{"compound": "amorphous In-Ga-Zn oxide (In:Ga:Zn = 2:3:1)", "system": "O atom (bonded to 2 In and 2 Ga; 3.58 Å from the defect) at an O vacancy (charge +2; the missing O was bonded to 2 In and 2 Ga; nearest metals Ga at 2.1 Å, In at 2.3 Å, Ga at 2.4 Å, In at 2.7 Å and Ga at 3.3 Å)", "method": "HSE06 on r2SCAN geometries", "remark": "such values missed their lab check; a learned potential made the glass", "¹⁷O QCC (C_Q) [MHz]": 1.93}
{"compound": "Zn-doped InAlP2 (P-4m2, 1.4×10²¹ cm⁻³, 12.5% of Al sites substituted)", "system": "ordered alloy, periodic array of neutral dopants, at the undoped r2SCAN lattice, no spin-orbit coupling", "method": "r²SCAN", "remark": "the same calculation in HSE06 missed its lab check", "calculated Δ(EC − EV) on doping for the host-like band edges [eV]": -0.007}